First-principles data

1. CaSc2O4 in Pnma, +3.6% shear strain between [100] and [010]: MN12-SX calculated energy gap 5.47 eV
2. Co3CuNi4 in Cm, monoclinic, -3% biaxial strain in the (001) plane: HSE06 calculated energy gap 0.00 eV
3. Y6ScInN8 in P2/m: WC calculated energy gap 0.44 eV
4. Au8Ag in I4/mmm, tetragonal: r2SCAN+rVV10 calculated energy gap 0.00 eV
5. Ca3Al3Ge2NbO14 in P321, trigonal, on the lattice of Ca3Al3Si2NbO14: PBEsol calculated energy gap 3.86 eV
6. Ga2O2ClBr in Pmm2, orthorhombic: vdW-DF-C09 calculated energy gap 2.51 eV
7. Ti5Ta4Pt in P4/mmm, tetragonal: PBEsol calculated energy gap 0.00 eV
8. Sn4B2TeSe in P-6m2, hexagonal: r2SCAN calculated energy gap 0.00 eV
9. O1-NiO2 in P-3m1, trigonal, +1.6% uniaxial strain along [1-100], other dimensions held: PBEsol+DMFT calculated energy gap 1.09 eV
10. AlLiF6 in R-3, on the lattice of AlAgF6: HSE06 (remark: doubtful: a missing or small moment may come from starting with too little spin, or none) calculated energy gap 0.00 eV
11. CO2 phase III, at 6 GPa: rVV10 calculated energy gap 6.18 eV
12. CSe2 in P4_2/mnm, tetragonal, at 2 GPa: TASK calculated energy gap 2.53 eV
13. CS2 in Pbcn: HSE06+D3 calculated energy gap 4.07 eV
14. BaSr2MgTe4 in P2/m, monoclinic: HSE06 calculated energy gap 2.14 eV
15. SrMg2F6 in C2/m, monoclinic: PBEsol calculated energy gap 6.86 eV
16. L10 RhMn in P4/mmm, tetragonal: LDA calculated energy gap 0.00 eV
17. SrCu2S2 in P-3m1, trigonal: PBEsol calculated energy gap 0.93 eV
18. Sc2TeSe in P4/mmm, tetragonal: rSCAN calculated energy gap 0.00 eV
19. Mg3RuPd2InPb2 in Amm2, orthorhombic: HSE06 calculated energy gap 0.00 eV
20. In2O3 in C2/m, monoclinic, -3% biaxial strain in the (001) plane: BLYP+D3(BJ) calculated energy gap 0.85 eV; vs observed: unstrained In2O3 (cubic bixbyite, Ia-3): band gap = 2.9 eV (indirect)
21. Al4P3Sb in P-4m2, tetragonal: DD-RSH-CAM calculated energy gap 1.31 eV
22. Hf3SnSe7Te in P3m1, trigonal: TM calculated energy gap 0.00 eV
23. cubic perovskite BaTiO3, -2.4% biaxial strain in the (001) plane, other dimensions held: HSE06 calculated energy gap 3.26 eV; vs observed: unstrained BaTiO3 (Pm-3m): band gap = 3.41 eV (thermal gap from high-temperature equilibrium conductivity (above 600 C), conductivity minimum vs PO2)
24. Ag3CuSe2 in R-3m: HSEsol calculated energy gap 2.20 eV
25. ferroelectric orthorhombic ZrO2: LDA calculated energy gap 3.80 eV; vs observed: ZrO2 (phase not stated): band gap = 5.8 eV
26. Ag4Cu3Al in I4/mmm, tetragonal: PBEsol calculated energy gap 0.00 eV
27. Zr2CuAsP in P3m1, trigonal, at 7.5 GPa: HSE06 calculated energy gap 0.00 eV
28. Mg3CdZn2Se6 in Cm, monoclinic: HSE06 calculated energy gap 2.72 eV
29. Ti3Sn in Pm-3m, cubic, -0.8% biaxial strain in the (001) plane: HSE12s calculated energy gap 0.00 eV
30. Nb3SbC in Cmcm, orthorhombic: r2SCAN calculated energy gap 0.00 eV
31. KMnCl3 in Pm-3m, cubic: evGW@r2SCAN (remark: doubtful: the step to a band edge, which was taken from another method's bands, may not hold here) calculated energy gap 7.02 eV
32. In2Se in C2/m, monoclinic, -2.4% biaxial strain in the (100) plane: WC calculated energy gap 0.00 eV